Calculated properties

Mg3CdTe4 in P-43m, lithium replacing magnesium (Li_Mg), alloy with ordered site occupancies / DD-RSH-CAM / r_min(Li–Te), charge state q = +1: 2.60 Å / Δr(Li) from the lattice site, q = +1: 0.55 Å
isolated Mg atom on substrate-free 1T-HfSe2 single layer with a cross-layer Se vacancy pair on nearest-neighbour top and bottom sites / RPBE on r2SCAN+rVV10 geometries (remark: the same calculation in r2SCAN+rVV10 missed its lab check; the empty opening is metastable) / binding energy at the most stable site, relative to the free atom (positive = bound): 1.08 eV / penetration transition-state energy vs. free atom: 0.18 eV / energy relative to an adatom on the pristine sheet at its deepest site: -0.29 eV / E_TS for penetration vs. adatom on the pristine sheet: 0.97 eV
baddeleyite-type hafnium oxide, scandium-copper pair (Sc_Hf–Cu_i), overall spin moment 1 μB when the defect charge is +1, 0 μB when it is 0 / HISS / mass-weighted displacement ΔQ between charge states +1 and 0: 5.43 amu^½ Å / largest atomic displacement between the +1 and 0 charge states: 0.57 Å
clean InP(001)-2×4 with mixed dimers, reaction NH3(g) → NH2* + H* (dissociative adsorption; NH2 goes to the In atom and H to the P atom) at the two atoms of one dimer (bare In and bare P), 2.77 nm² cell / r2SCAN+rVV10 (remark: its k-points omit Γ, so the gap may be too wide) / slab HOMO energy vs. vacuum before reaction: -4.67 eV / lowest unoccupied energy level of the starting slab with respect to vacuum: -3.30 eV
intact O site in the near-interface region of GeO2 on Ge(001), 0.6 Å into the amorphous GeO2 from interface 1, total charge +1, reaction: H in a bond of the channel → H on the interface's O / r²SCAN (remark: one path at one site in one model; an end point may not be fully relaxed; more than one step, with one saddle converged; not checked against measurements) / activation energy for the reverse reaction, E_a,r: 2.00 eV
an extra C atom in amorphous Ti35Si22N43, in one cell, at the most stable site, with nearby atoms Si 1.88, Ti 2.04, Ti 2.05, Ti 2.22, Ti 2.22 Å away, without zero-point energy / PBEsol on rescaled r2SCAN geometries (remark: not checked against measurements; a site's energy may be too low, if the glass itself settled; a cell of the glass isn't fully settled; a most stable site has a host atom moved to another place, and a lower one may have been missed; a learned potential made the glass) / heat of solution per atom at the most favorable site, relative to diamond: 0.37 eV
a-In–Ga–Zn–O with cation ratio In:Ga:Zn = 1:2:1, O atom (bonded to 4 In; 2.93 Å from the defect) at an O vacancy with one H 3.9 Å away (charge -1; as H on metal; the missing O was bonded to 1 In, 2 Ga and 1 Zn; the metals nearest to the vacant site are Ga at 1.8 Å, In at 2.0 Å, In at 2.2 Å, Zn at 2.5 Å and In at 3.2 Å) / r²SCAN (remark: not checked against measurements; a learned potential made the glass; the structure isn't a minimum in HSE06; metals trap two of the electrons, and in HSE06 such forms are almost never as stable as charge +1; without the cell's charged background, about 0.2 eV higher per unit of positive charge; with the core hole its sign may differ) / O 1s binding energy shift in the initial-state approximation, relative to the O mean in the pristine film: -0.24 eV / initial-state contribution to the O 1s binding energy shift, referenced to the same atom with no defect present: -0.21 eV
clean Ge(001)-2×1, band of the twist of BH2 bonded to two Ge (one mode per cell) at the reacting site after the step BH3(g) → BH2* + H* (at the two atoms of one dimer (bare Ge and bare Ge)), 2.6 nm² cell / PBEsol (remark: not checked against measurements; other bonds also changed, which the equation doesn't show; the product may have lower forms; rough, from few k-points) / in-plane infrared intensity I_x + I_y per cell: 58 km/mol
zinc oxide, phosphorus replacing oxygen (P_O), overall spin moment 1 μB when the defect charge is +2, 0 μB when it is +1 / HSE06 (remark: one charge is never the lowest (negative U)) / mass-weighted displacement ΔQ between charge states +2 and +1: 5.99 amu^½ Å / largest atomic displacement between the +2 and +1 charge states: 0.40 Å
the gas-phase dissociation BMe2(OPh) → BMe2 + OPh / CCSD(T)//ωB97X-D3(BJ) (remark: not checked against measurements) / D_0: 5.14 eV
Ag at the (10-13)[1-210] symmetric tilt grain boundary in hcp Ru, substitutional at Ru site, 2.25 solute atoms/nm² / r2SCAN + Landauer transport (remark: this method missed its lab check on pure metals' clean boundaries; may not be converged) / additional specific resistance due to the solute: 0.139 fΩ m² / AR: 0.458 fΩ m² / mean reflection coefficient for electrons: 44.6 % / G/A (Landauer): 0.9743 ×10¹⁵ S/m²
the aqueous cleavage of the Si-O bond of SiF3-OSiH3 (a cluster model of SiO2) by HF2⁻, 2 further explicit waters, etchant at 1 mol/L, associative path / r2SCAN-D4/SMD//B3LYP-D4 (remark: this method missed its lab check; the change with temperature is unreliable; rough, as its top isn't a saddle) / log10(k_Eyring/s⁻¹) per bond at 80 °C with 1 mol/L etchant: 8.0
amorphous In-Ga oxide (In:Ga = 3:1), In atom (with a share of the trapped electrons; neighbours O at 2.07, 2.22 and 2.33 Å; nearest metal In at 3.06 Å; 4.11 Å from the defect) at interstitial H (charge -1; as a hydroxyl; nearest metals In at 2.3 Å, In at 2.4 Å, In at 2.7 Å, In at 2.9 Å and In at 2.9 Å) / HSE06 ΔSCF on r2SCAN geometries (remark: not checked against measurements; a learned potential made the glass; metals trap two of the electrons, and in HSE06 such forms are almost never as stable as charge +1; without the cell's charged background, about 0.2 eV higher per unit of positive charge) / In 3d core-level shift (CLS) from the mean In binding energy in the pristine film: -0.31 eV
dissociation of adsorbed TiF4 into TiF3* and F* on Al-terminated Al3Ti(110) bearing 7.1 CH3 per nm², surface cell area 1.4 nm² / harmonic transition-state theory on r2SCAN+rVV10//rev-vdW-DF2 (remark: the same calculation in rev-vdW-DF2 missed its lab check on clean surfaces' barriers; the layer has a lower arrangement that the search missed; counts from the reactant's rearranged layer; the top may be too high, as its layer is in a higher form than the reactant's; the search may have missed a lower arrangement of the layer; the layer is metastable; may be too fast, as any rise to the separated fragments isn't counted) / log10 of the reactive sticking probability at 300 °C, assuming no blocking by the layer: 0.0
BAs (F-43m) with Zn on 6.25% of the B sites (2.3×10²¹ cm⁻³), periodic array of neutral dopants, at the undoped r2SCAN lattice, no spin-orbit coupling / TASK on r2SCAN geometries (remark: not checked against measurements) / valence band maximum minus Fermi energy for the pristine crystal with an equal number of holes in the rigid-band picture: 0.669 eV / Fermi-level density of states N(E_F) for the same number of holes in rigid host bands: 5.8e+21 per eV per cm³
Al-terminated RuAl(100) with F at the transition state for inward diffusion, F adlayer at 5.6 atoms nm⁻², 4 per cell, its weakest-bound atom between the most stable site no deeper than 2.15 Å and the most stable site 2.15–4.3 Å deep, other adatoms left on the surface / rev-vdW-DF2 (remark: rough, as the saddle is mainly a motion of other atoms; the saddle leads to a state with another adatom moved) / lower transverse-mode frequency of fluorine in the rigid-lattice approximation: 267 cm-1 / higher of the two F vibrational frequencies perpendicular to the path (host atoms fixed): 392 cm-1